Calculated properties

crystal & symmetry & functional & remark & formation energy [eV/atom] \\
\hline
tetragonal Li$_8$Pt & I4/mmm, #139 & rSCAN & doubtful: it includes the strain energy of another functional's geometry & -0.18 \\